Computed values

[HSE] antiferrodistortive STO, Ti vacancy (V(Ti)), charge -3, spin 1/2, about C1 symmetry, nucleus: O with 1 Ti at 1.94 Å and 4 Sr at 2.44 to 3.05 Å, with the most spin (remark: this charge is never the stable one; some of the distortion may be the host's own): spin-up minus spin-down p occupation in the atom's PAW sphere = 0.592 electrons
[r²SCAN+rVV10] Sr single atom on pristine 1H-phase MoTe2 monolayer, free-standing (remark: this method missed its lab check): binding energy at the most stable site, relative to the free atom (positive = bound) = 1.42 eV, energy of the transition state for crossing the sheet, with the free atom as zero = 1.52 eV, ΔE at the most stable site vs. bulk Sr = 0.56 eV, saddle-point energy for Sr permeation through the sheet, relative to bulk Sr = 3.50 eV
[r²SCAN] amorphous indium gallium zinc oxide with an atomic ratio of In:Ga:Zn = 1:3:6, Zn atom (bonded to 4 O; 3.61 Å from the defect) at an O vacancy (charge 0; the missing O was bonded to 1 Ga and 3 Zn; nearest metals Zn at 1.5 Å, Zn at 1.6 Å, Zn at 1.9 Å, Ga at 2.6 Å and Zn at 3.1 Å) (remark: such values missed their lab check; a learned potential made the glass; includes a lasting rearrangement of the glass): ⁶⁷Zn quadrupolar coupling constant C_Q = 28.9 MHz, electric field gradient asymmetry parameter = 0.58
[transition-state theory on r²SCAN+rVV10] SiO2 (amorphous, Si-CH3 surface density 4.1/nm²), (cyclopentadienyl)tris(dimethylamido)hafnium adsorbed, cell footprint 1.45 nm², gas pressure set to 10 Pa (remark: not checked against measurements; one patch of a glass that a learned potential made; the slab may have a lower form): log10 θ_mol,eq (fractional, non-reactive) at 250 °C = -8.3
[HSE06 (relaxed in HSE06)] H at an interstitial site in amorphous In-Ga oxide (In:Ga = 1:5 at. ratio), site mean (remark: a learned potential made the glass; not checked against measurements; a larger cell would probably lower r2SCAN's barrier at some sites): lowest single-hop barrier from metal-bound H to hydroxyl, charge state -1 = 1.25 eV
[RPBE on rescaled rev-vdW-DF2 geometries] substitutional Ag impurity at a lattice site 3.0 Å beneath the (10-10) surface of Ru (remark: the same calculation in rev-vdW-DF2 missed its lab check on pure metals): substitution energy E_sub (Ag on the Ru site, elemental solid reference states) = 1.94 eV, ΔE_seg (this site minus the equivalent site at 4.6 Å depth) = 0.16 eV
[DFT-LDA] wurtzite Al0.75Sc0.25N with zirconium substituted on 6.25% of cation sites and a compensating cation-vacancy concentration of 2.08% of cation sites, film orientation (0001), -2% biaxial strain, single quasi-random Al32Sc12Zr3N48 supercell, mono-domain (remark: the same calculation in r2SCAN+rVV10 missed its lab check): effective thin-film piezoelectric coefficient d33,f (substrate-clamped, along the surface normal) = 11.13 pm/V
[DFT-LDA] P42/nmc tetragonal Hf0.5Zr0.5O2, Ba on 6.25% of cation sites, compensating O vacancies on 3.12% of O sites, 0 GPa, Hf15Zr15Ba2O62 quasirandom supercell, single configuration (remark: not checked against measurements; the tetragonal cell is distorted, and is tetragonal only on average): calculated bandgap energy (counting any defect levels) = 3.9 eV
[r²SCAN-D4//ωB97X-D3(BJ)] protonolysis reaction MoOF4(g) + CH3OH(g) → MoO(CH3O)F3(g) + HF(g) (remark: the same calculation in ωB97M-V missed its lab check on activation energies): ΔH‡ (298 K, singlet path, vs. separated reactants) = -5.1 kJ/mol
[RPBE//rev-vdW-DF2] elementary step MoO2Cl2* + H* ⟶ MoO2Cl* + HCl* on H-precovered Mo(110) at 10.7 H per nm², periodic surface cell of 1.12 square nanometres (remark: only an estimate, as no saddle converged; the clean surface's value is doubtful): ΔΔE_TS (covered − clean, each vs. gas phase) = 0.57 eV
[r²SCAN+rVV10] aluminum adatom on free-standing single-layer 1T-HfS2 (remark: such values missed their lab check): (+2/+1) double donor level above the valence band = 0.61 eV, (+2/+1) double donor level below the conduction band = 1.01 eV, defect level ε(+2/+1) with respect to the vacuum level = -6.10 eV
[PBE0-D3(BJ)//ωB97X-D3(BJ)] gas-phase dissociative ionization e⁻ + c-C4H6F2 → C4H5F2 (SMILES FC1(F)[CH]CC1) + H⁺ + 2 e⁻, parent molecule: 1,1-difluorocyclobutane: minimum energy thermochemically required for the reaction at 0 K = 17.76 eV